Simulation summary

Calculations on NaVTeO5 (space group No. 14) with r2SCAN yield an average Bader charge of Na of 0.91 e, an average Bader charge of V of 2.24 e, an average Bader charge of Te of 2.47 e and an average Bader charge of O of -1.12 e.

Calculations on CeRhIn5 (space group P4/mmm) with r2SCAN yield an atomic volume of 24 A^3/atom.

Calculations on LaSe2F (space group No. 8) with r2SCAN yield an energy above the ground-state hull of 79 meV/atom, an E_coh of 4.91 eV atom⁻¹ and a crystal density of 5.71 g/cm^3.

With r2SCAN, we obtain for Pt6B (space group C2/c) a Pt-5d N(EF) per eV per Pt atom of 1.04 and a B-2p N(EF) per eV per B atom of 0.080.

With r2SCAN, we obtain for Ba2MgPd4Ga3 (space group P-4m2) a colour parameter L* of 83, a CIELAB red-green coordinate a* of -4, a b* of 16 and a CIELAB chroma of 16.

With r2SCAN, we obtain for Cs3La3PuO8 (space group No. 166) an atomic volume of 22 A^3/atom.

Calculations on Ti2V3W2 (space group No. 166) with r2SCAN yield an average Bader charge of Ti of 1.06 e, an average Bader charge of V of 0.08 e and an average Bader charge of W of -1.18 e.

Calculations on Tl2ThI2Br4 (space group No. 12) with r2SCAN+rVV10 yield an E_form of -1.4 eV atom⁻¹.